DFT results

r²SCAN run on Ta3TiC2Pb2 [P3m1], on the lattice of Ta3TiC2Ge2 finished: DOS within ~0.2 eV of EF = 0.357 states/eV per atom, Voigt–Reuss–Hill shear modulus = 127.3 GPa, isotropic Young's modulus in the Voigt–Reuss–Hill (VRH) scheme = 335.2 GPa, elastic modulus C11 = 405.5 GPa, elastic modulus C12 = 196.6 GPa, elastic modulus C13 = 277.7 GPa
GGA-PBEsol run on Dy3Ag3Si2Ge [P-62m] finished: DOS within ~0.2 eV of EF = 2.661 states/eV per atom, near-EF spin polarization = -89.18 %, largest local spin magnetic moment μ_spin = 4.743 μ_B